With PBEsol on HSE06 geometries, we obtain for the Al–vacancy complex (AlZr–VO) in monoclinic zirconia [P21/c, no. 14] (charge 0, spin 1/2, on the O site with 3 Zr at a mean 2.09 Å, about C1 symmetry, nucleus: Zr with 6 O at 2.04 to 2.29 Å, 3.45 Å from the atom with the most spin) (remark: not checked against measurements) a quadrupole interaction constant eQV_zz/h for zirconium-91 of -51.0 MHz.